compound & theory & closest Cu-Cu approach [Å] \\
\hline
symmetric Σ11(332) grain boundary with a [1-10] tilt axis in fcc Cu & r2SCAN & 2.35 \\